chlorine-terminated Si(111) surface, reaction GeCl2(g) + Cl* → GeCl3* (insertion in a surface bond) at a surface Si atom, simulation cell of area 1.15 nm² / r2SCAN+rVV10 / TS bond length of the new Ge-Si bond: 2.72 Å / TS bond length of the new Ge-Cl bond: 2.36 Å / TS bond length of the scissile Si-Cl bond: 2.48 Å